Calculated properties

Calculations on a single Rh adatom on Mo(110) with r2SCAN+rVV10 yield a shortest adatom–Mo bond length at the saddle point of the hop with the lowest activation energy of 2.38 Å, a height above the topmost atom of the clean surface at the saddle point of the lowest-barrier hop of 1.87 Å, a net atomic charge from Bader analysis at the saddle of the easiest hop of -0.61 e and a Hirshfeld spin moment (absolute value) of the diffusing adatom at the top of the lowest hopping barrier of 0.00 Bohr magnetons.